First-principles data

- orthorhombic lanthanum scandium selenide LaScSe₃ [Pnma, No. 62]: r2SCAN+rVV10 n(La 5d) per atom summed over filled states 1.7, n(La 4f) per atom summed over filled states 0.2, mean energy of the filled lanthanum 4f states measured from the valence band edge -2.08 eV, n(Sc 3d) per atom summed over filled states 1.6, n(Se 4p) per atom summed over filled states 4.7, mean energy of the filled selenium 4p states measured from the valence band edge -2.85 eV
- orthorhombic ScPd₅ intermetallic [Cmmm, No. 65]: r2SCAN meta-GGA n(Sc 3d) per atom summed over filled states 1.7, DOS-weighted average of E − EF over occupied Sc 3d states -2.63 eV, n(Pd 4d) per atom summed over filled states 9.3, DOS-weighted average of E − EF over occupied Pd 4d states -2.62 eV
- monoclinic scandium molybdenum zinc carbide Sc₂Mo₄Zn₃C₃ [C2/c, No. 15]: r2SCAN meta-GGA n(Sc 3d) per atom summed over filled states 1.9, DOS-weighted average of E − EF over occupied Sc 3d states -2.46 eV, n(Mo 4d) per atom summed over filled states 5.3, DOS-weighted average of E − EF over occupied Mo 4d states -3.24 eV, n(Zn 3d) per atom summed over filled states 9.9, DOS-weighted average of E − EF over occupied Zn 3d states -7.27 eV
- triclinic NH₄Fe(HAsO₄)₂ [P-1, No. 2]: r2SCAN+U n(N 2p) per atom summed over filled states 4.4, mean energy of the filled nitrogen 2p states measured from the valence band edge -6.69 eV, n(H 1s) per atom summed over filled states 0.4, mean energy of the filled hydrogen 1s states measured from the valence band edge -7.54 eV, n(Fe 3d) per atom summed over filled states 5.6, mean energy of the filled iron 3d states measured from the valence band edge -5.93 eV
- BaSnS2 [Pmc21]: r2SCAN+rVV10 n(Ba 5p) per atom summed over filled states 6.0, mean energy of the filled barium 5p states measured from the valence band edge -12.60 eV, n(Sn 5s) per atom summed over filled states 1.7, mean energy of the filled tin 5s states measured from the valence band edge -5.85 eV, n(Sn 5p) per atom summed over filled states 2.0, n(S 3p) per atom summed over filled states 5.0
- triclinic C₁₃H₁₀N₂O₆S [P-1, No. 2]: r2SCAN+rVV10 n(C 2p) per atom summed over filled states 2.7, mean energy of the filled carbon 2p states measured from the valence band edge -4.92 eV, n(H 1s) per atom summed over filled states 0.6, mean energy of the filled hydrogen 1s states measured from the valence band edge -6.20 eV, n(O 2p) per atom summed over filled states 4.6, mean energy of the filled oxygen 2p states measured from the valence band edge -3.92 eV
- orthorhombic Zr₆MnFe intermetallic [Amm2, No. 38]: r2SCAN meta-GGA n(Zr 4d) per atom summed over filled states 3.1, DOS-weighted average of E − EF over occupied Zr 4d states -1.50 eV, n(Mn 3d) per atom summed over filled states 5.6, DOS-weighted average of E − EF over occupied Mn 3d states -2.72 eV, n(Fe 3d) per atom summed over filled states 6.8, DOS-weighted average of E − EF over occupied Fe 3d states -1.95 eV
- K2AgIrCl6 [R-3]: r2SCAN+rVV10 n(Cl 3p) per atom summed over filled states 5.5, mean energy of the filled chlorine 3p states measured from the valence band edge -3.16 eV
- monoclinic Sn₆PSe₃S₂ [C2/m, No. 12]: r2SCAN+rVV10 n(Sn 5s) per atom summed over filled states 1.8, DOS-weighted average of E − EF over occupied Sn 5s states -6.05 eV, n(Sn 5p) per atom summed over filled states 1.8, n(P 3p) per atom summed over filled states 3.8, DOS-weighted average of E − EF over occupied P 3p states -3.36 eV, n(Se 4p) per atom summed over filled states 4.5
- monoclinic barium scandium plutonium sulfide Ba₂ScPuS₆ [P2₁/c, No. 14]: r2SCAN+rVV10 n(S 3p) per atom summed over filled states 4.8, mean energy of the filled sulfur 3p states measured from the valence band edge -1.67 eV
- RbCdSb [P63/mmc]: r2SCAN+rVV10 n(Sb 5p) per atom summed over filled states 4.6, mean energy of the filled antimony 5p states measured from the valence band edge -1.61 eV
- monoclinic zirconium nickel palladium arsenide Zr₃NiPd₃As₄ [Pm, No. 6]: r2SCAN meta-GGA n(Zr 4d) per atom summed over filled states 3.1, DOS-weighted average of E − EF over occupied Zr 4d states -2.93 eV, n(Ni 3d) per atom summed over filled states 8.9, DOS-weighted average of E − EF over occupied Ni 3d states -2.00 eV, n(Pd 4d) per atom summed over filled states 9.2, DOS-weighted average of E − EF over occupied Pd 4d states -3.82 eV
- K4CuSi2O7 [P-1]: r2SCAN+U n(K 3p) per atom summed over filled states 6.0, mean energy of the filled potassium 3p states measured from the valence band edge -12.40 eV, n(Cu 3d) per atom summed over filled states 9.3, mean energy of the filled copper 3d states measured from the valence band edge -3.62 eV, n(Si 3p) per atom summed over filled states 0.9, mean energy of the filled silicon 3p states measured from the valence band edge -4.17 eV
- C16H10AgClN4O6 [P-1]: r2SCAN+rVV10 n(N 2p) per atom summed over filled states 3.4, mean energy of the filled nitrogen 2p states measured from the valence band edge -3.87 eV, n(H 1s) per atom summed over filled states 0.6, mean energy of the filled hydrogen 1s states measured from the valence band edge -5.95 eV, n(Cl 3p) per atom summed over filled states 1.4, mean energy of the filled chlorine 3p states measured from the valence band edge -7.87 eV
- triclinic Tm₄B₃C₄ [P-1, No. 2]: r2SCAN meta-GGA n(Tm 5d) per atom summed over filled states 1.9, n(B 2p) per atom summed over filled states 2.3, n(C 2p) per atom summed over filled states 3.4, DOS-weighted average of E − EF over occupied C 2p states -3.09 eV
- monoclinic strontium magnesium phosphide Sr₆Mg₂P [P2₁/c, No. 14]: r2SCAN meta-GGA n(P 3p) per atom summed over filled states 5.0, DOS-weighted average of E − EF over occupied P 3p states -2.38 eV